Calculated properties

crystal, space group, system, functional, lowest zone-center optical phonon frequency (negative if imaginary) [cm-1]
Ga₄BAs₅, R3m, -0.5% uniaxial strain along [11-20], r²SCAN, 48.86
SnMoS₄, Cm, "+4.5% biaxial strain in the (100) plane, other dimensions held", r2SCAN+rVV10, 55.94